DFT results

Calculations on holes in SmBi [Fm-3m] with HSE06 hybrid DFT yield a thermopower S with 1e+18 carriers/cm³ at room temperature of -4 μV/K, a thermopower S with 1e+19 carriers/cm³ at room temperature of -4 μV/K, a thermopower S with 1e+20 carriers/cm³ at room temperature of -4 μV/K and a thermopower S with 1e+21 carriers/cm³ at room temperature of 5 μV/K.

Calculations on electrons as charge carriers in LaGaTeO₆ [P3̄1c, no. 163] with HSE06+SOC yield a thermopower S with 1e+18 carriers/cm³ at room temperature of -409 μV/K, a thermopower S with 1e+19 carriers/cm³ at room temperature of -217 μV/K and a thermopower S with 1e+20 carriers/cm³ at room temperature of -75 μV/K.

Calculations on electrons in MgCdTe2 [P-4m2] with r²SCAN+SOC yield a thermopower S with 1e+18 carriers/cm³ at room temperature of -259 μV/K, a thermopower S with 1e+19 carriers/cm³ at room temperature of -98 μV/K and a thermopower S with 1e+20 carriers/cm³ at room temperature of -29 μV/K.

With r²SCAN+SOC, we obtain for p-type carriers in BaLa₂Ti₃O₁₀ [Cmcm, no. 63] a thermopower S with 1e+18 carriers/cm³ at room temperature of 712 μV/K, a thermopower S with 1e+19 carriers/cm³ at room temperature of 514 μV/K, a thermopower S with 1e+20 carriers/cm³ at room temperature of 318 μV/K and a thermopower S with 1e+21 carriers/cm³ at room temperature of 136 μV/K.